Simulation summary

## SiH2Cl2 on a-SiO2 with 2.1 OSiMe3 and 2.1 OH per nm², intact molecule, surface coverage 0.69 nm^-2
r2SCAN+rVV10 results
remark: distant slab atoms move, so it may depend on the cell's size; one small patch, and a learned potential made the glass; the surface is metastable, as it has a lower form
shortest nonbonded distance from adsorbate Si to surface O: 3.19 Å
largest change in Si-Cl bond length on adsorption: 0.009 Å
largest change in Si-H bond length on adsorption: -0.004 Å